{"compound": "supported Mn_5 cluster on bare TiC(100)", "system": "lowest flat-lying form", "method": "r²SCAN+rVV10", "smallest Mn-Mn separation within the cluster [Å]": 2.44, "d_min(C_surf) [Å]": 1.86, "sum of the Bader charges of the cluster atoms [e]": 1.49, "Hirshfeld-partitioned net spin moment on the supported cluster [μ_B]": 15.3, "cluster–support adhesion energy, E_adh (gas-phase cluster fixed in the adsorbed geometry as reference, positive for binding) [eV]": 10.04}